| crystal | symmetry | method | remark | highest-frequency Γ mode without LO–TO splitting [cm⁻¹] |
|---|---|---|---|---|
| GaIn₆P₇ | R3m | MACE-MPA-0 (machine-learned potential) | without LO-TO splitting | 336 |